Calculated properties

[r²SCAN with HSE06 band edges] trigonal MgGeTeO6 (space group P-31c), Al_Ge defect, reservoirs: phases into which the host would decompose (remark: further charges may be stable): formation energy (EF = Eg/2) = 1.08 eV
[DFT (r2SCAN)] triclinic Al2MnSe3S (space group P1): one-dimensional r.m.s. amplitude of vibration of manganese atoms at 0 K = 0.051 Å, one-dimensional r.m.s. amplitude of vibration of aluminum atoms at 0 K = 0.053 Å, one-dimensional r.m.s. amplitude of vibration of selenium atoms at 0 K = 0.045 Å, one-dimensional r.m.s. amplitude of vibration of sulfur atoms at 0 K = 0.054 Å
[HSE06 + SOC] tetragonal zinc germanium arsenide (ZnGeAs2) (space group P-4m2): σ/τ at zero doping and T = 300 K = 0.14 ×10¹⁸ per Ω m s, σ/τ at zero doping and T = 600 K = 1.2 ×10¹⁸ per Ω m s, σ/τ at zero doping and T = 900 K = 3.2 ×10¹⁸ per Ω m s
[r²SCAN + SOC] rhombohedral ordered Mg0.2Cd0.8Se (space group R3m): intrinsic thermopower at 600 K with a scattering rate proportional to the density of states = -1023 μV/K
[r²SCAN with HSE06 band edges] rhombohedral dysprosium oxyfluoride, O_F defect, in the growth limit that most favours this defect: formation energy (charge 0, Fermi level at VBM) = 1.54 eV
[DFT (r2SCAN)] tetragonal Zn3Ti2Sc (space group P4/mmm): paramagnetic Curie temperature θp = 42 K, highest magnon speed = 43 km/s, lowest magnon propagation speed = 31 km/s
[hybrid DFT (HSE06)] tetragonal Ga2SiSe (space group I-42d), Ni_Ga defect: (0/1−) level relative to the valence band maximum = 0.72 eV, (0/1−) level's depth below the conduction band minimum = 1.03 eV, (1−/2−) level relative to the valence band maximum = 1.63 eV, (1−/2−) level's depth below the conduction band minimum = 0.12 eV
[DFT (r2SCAN)] tetragonal Zn2AuMn (space group I4/mmm), 197Au Mössbauer spectrum: ΔEQ(Au) = 0.91 mm/s, electric field gradient Vzz at Au = 8.55 ×10²¹ V/m², electric field gradient asymmetry η at the gold nucleus = 0.00